| crystal | symmetry | system | theory | work function [eV] |
|---|---|---|---|---|
| MnOs | Pmma | (100) surface | DFT-r2SCAN | 4.71 |